{"formula": "a free-standing (111) film of 6 cation layers cut from polar orthorhombic (Pca21) ZrO2", "case": "polar axis c, with 1 × (OH⁻ added on the positive face and H⁺ added on the negative face), doped with 2 La for Zr and 1 O vacancy per 46 Å² cell, dopants in the outermost cation layer at the polarization's positive face", "xc": "r²SCAN on r²SCAN+rVV10 geometries", "remark": "the same calculation in r2SCAN+rVV10 missed its lab check; the doped film is only metastable with the dopants in the middle", "segregation energy from the film's middle (negative if favorable) [eV per La]": -1.382}